Calculated properties

trigonal BaLu<sub>2</sub>O<sub>3</sub> [No. 164] by LDA -> N(E) within ~0.2 eV of E<sub>F</sub> 0.369 states/eV per atom